Calculated properties

According to DFT-HSE06, the point defect W_C in cubic diamond (C) (charge 0, spin 1, about Td symmetry, nucleus: C with 4 C at 1.54 to 1.56 Å, 2.96 Å from the atom with the most spin, mean of 12 alike) has a ¹³C hyperfine tensor eigenvalue with the smallest absolute value of -0.38 MHz, an intermediate-magnitude principal value of the ¹³C hyperfine tensor of -0.46 MHz, a principal ¹³C hyperfine coupling constant of largest magnitude of 1.55 MHz and a core-polarization contribution to the ¹³C isotropic hyperfine coupling constant of 0.17 MHz.